Compound & Theory & Spacing [Å] \\
\hline
PbWO$_{4}$(101) (scheelite structure)/Au(111) interface & r2SCAN+rVV10 & 2.56 \\